DFT results

non-crystalline Hf21.4La15.5O56.7N6.3
functional: DFT (r2SCAN)
remark: a learned potential made the glass
static dielectric constant: 21.8